Formula & Symmetry & Case & Theory & Remark & Result \\
\hline
MnP-type ZrTe & Pnma & at 600 K & DFT (r2SCAN) & metallic, and in good metals electrons carry most of the heat; by r2SCAN, their part is 9.1 W/(m K) at 300 K; the lattice part leaves out scattering by electrons, so may be too high & lattice thermal conductivity 3.5 W/m·K; κ$_{L}$ (isotopically pure) 3.5 W/m·K; lattice contribution to the thermal conductivity with 100 nm grains 2.7 W/m·K; lattice thermal diffusivity 2.1 mm²/s; isochoric volumetric heat capacity 1.65 MJ/(m³ K); heat-capacity-weighted mean anharmonic linewidth relative to frequency (%) 1.6 \\
CaAsP & #5 & - & DFT (r2SCAN) & - & low-frequency dielectric constant 17 \\